We ran transition-state theory on r²SCAN+rVV10 (no better than guessing on published processes) on the initial uptake of dimethylbis(methylcyclopentadienyl)hafnium with no inhibitor on bare Ru(0001) as against amorphous HfO2 with 6.7 × 10¹⁴ OH/cm² (precursor pressure at the surface 10 Pa) (remark: this method missed its lab check on sticking probabilities; first steps on ideal surfaces, not a film's selectivity; one patch of a glass that a learned potential made; this approach missed its lab check on selectivity; uptake on HfO2 is rough; uptake on Ru(0001) may be too high) and found that its decadic logarithm of the uptake rate ratio r(Ru(0001))/r(HfO2) at 250 °C is 2.5 and its decadic logarithm of the uptake rate ratio r(Ru(0001))/r(HfO2) at 350 °C is 3.3.